- ordered Hf₀.₂₅Ti₀.₇₅Si₂ (#38), neutral vacancy on the titanium sublattice (VTi) (site 2 of 2), 36-atom supercell: vdW-DF-C09 density of states within about 0.4 eV of the Fermi energy 0.267 states/eV per atom
- ordered Sn₀.₇₅Ge₀.₂₅F₂ (#5): r2SCAN+rVV10 average volume per atom 17 Å^3/atom
- (11-20)-oriented CdMnSeTe surface (#160), t_film = 4.4 Å: PBEsol (remark: not the ground state) electron affinity χ 4.1 eV
- Zn4Te2SeS (P-42m): SCAN average volume per atom 24 Å^3/atom
- ordered Hg₀.₈Zn₀.₂Te (#1): PET-OMAD-S (machine-learned potential) average volume per atom 33 Å^3/atom
- L12 AuAg3 (Pm-3m): WC (remark: doubtful: it includes the strain energy of another functional's geometry) formation energy per atom 0.0 eV atom⁻¹
- IrGe (Pnma): r2SCAN density of states within about 0.2 eV of the Fermi energy 0.521 states/eV per atom
- (11-20)-oriented ordered Mg₀.₇₅Zn₀.₂₅S surface (#187), t_film = 8.4 Å: PBEsol surface energy σ 0.5 J/m²